Simulation summary

Q: What does GGA-PBEsol give for c-BAs (+3% biaxial strain in the (001) plane)?
A: The m_h* (harmonic average over directions) is 0.211 m0, the E_strain is 21.67 meV atom⁻¹ and the average in-plane stress (tensile positive) is 8.395 GPa.

Q: What does mBJ give for beta-cristobalite SiO2 [No. 122] (remark: doubtful)?
A: The m_h* (harmonic average over directions) is 3.810 m0.

Q: What does r2SCAN meta-GGA give for zinc-blende AlAs [F-43m] (+1% uniaxial strain along [001], other dimensions held)?
A: The m_h* (harmonic average over directions) is 0.264 m0, the E_strain is 0.794 meV atom⁻¹ and the uniaxial stress (+ tensile, − compressive) is 1.168 GPa.

Q: What does WC give for Zn2CaAs2 [No. 164] (at 4 GPa)?
A: The m_h* (harmonic average over directions) is 0.150 m0.

Q: What does GGA-PBEsol give for vacancy-ordered double perovskite SnCs2Cl6 (-1% biaxial strain in the (001) plane) (remark: doubtful)?
A: The m_h* (harmonic average over directions) is 1.572 m0.

Task: estimate the GGA-PBE result for ordered Mg0.25Zn0.75O [No. 215].
Answer: m_h* (harmonic average over directions) 0.613 m0

Task: estimate the PBE+D3 result for antifluorite Rb2Se (at 0.5 GPa) (remark: doubtful).
Answer: m_h* (harmonic average over directions) 2.288 m0

In the lab, unstrained ZnO (P63mc) shows a shear modulus of 45.6 GPa (polycrystal, 298 K, density 5700 kg/m3, read from graph), a Young's modulus of 123.5 GPa (ceramic, pore-free), a C11 of 209.7 GPa (single crystal) and a C12 of 121.1 GPa (single crystal). In the lab, unstrained ZnO (wurtzite, P63mc) shows a hole mass of 0.59 m_e (single value).
Q: What does GGA-PBEsol give for ZnO (+3.6% biaxial strain in the (0001) plane)?
A: The m_h* (harmonic average over directions) is 0.391 m0, the polycrystalline shear modulus in the Voigt-Reuss-Hill approximation is 40.41 GPa, the Young's modulus (Voigt–Reuss–Hill average) is 109.2 GPa, the second-order elastic constant C11 is 191.1 GPa and the second-order elastic constant C12 is 105.7 GPa.

Q: What does mBJ give for MgGeN2 [No. 156] (remark: doubtful)?
A: The m_h* (harmonic average over directions) is 1.016 m0.

Q: What does r2SCAN meta-GGA give for SnSiO4 [I-4] (remark: doubtful)?
A: The m_h* (harmonic average over directions) is 4.635 m0.

Task: estimate the PBE+D3(BJ) result for ordered Cs0.75K0.25F [No. 221] (remark: doubtful).
Answer: m_h* (harmonic average over directions) 1.899 m0

Q: What does GGA-PBEsol give for ZnBeS2 [No. 115] (-1.2% uniaxial strain along [001])?
A: The m_h* (harmonic average over directions) is 0.429 m0, the polycrystalline shear modulus in the Voigt-Reuss-Hill approximation is 46.56 GPa, the Young's modulus (Voigt–Reuss–Hill average) is 119.1 GPa, the second-order elastic constant C11 is 158.0 GPa and the second-order elastic constant C12 is 38.30 GPa.